First-principles data

With r2SCAN+rVV10, we obtain for the reaction Ru(tmm)(CO)3 → C7H5O3Ru* + H* (by C-H scission; Ru(tmm)(CO)3 = tricarbonyl(trimethylenemethane)ruthenium) at a full inhibitor layer of (dimethylamino)trimethylsilane (bound by SiMe3(NMe2) → SiC5H14N* + ½ H2; 2.0 per nm²), less one molecule per cell, on pristine Co(0001) (1.47 nm² cell) (remark: an unconfirmed saddle) a partial charge of the reacting Co atom at the transition state from Bader analysis of 0.09 e, a partial charge of the reacting C atom at the transition state from Bader analysis of -0.41 e and a partial charge of the reacting H atom at the transition state from Bader analysis of -0.10 e.
With r2SCAN+rVV10, we obtain for the reaction Ru(tmm)(CO)3 → C7H5O3Ru* + H* (by C-H scission, and then H2O leaves to the gas; Ru(tmm)(CO)3 = tricarbonyl(trimethylenemethane)ruthenium) at a full inhibitor layer of acetylacetone (enol) (bound by Hacac + OH* → C5H7O2* + H2O; 2.8 per nm²), less one molecule per cell, on wurtzite CoO(0001) with 5.7 bridging OH per nm² (a model of cobalt's native oxide) (1.40 nm² cell) (remark: an unconfirmed saddle; other bonds change too) a partial charge of the reacting Co atom at the transition state from Bader analysis of 1.22 e, a partial charge of the reacting O atom at the transition state from Bader analysis of -1.23 e, a partial charge of the reacting C atom at the transition state from Bader analysis of -0.51 e and a partial charge of the reacting H atom at the transition state from Bader analysis of 0.47 e.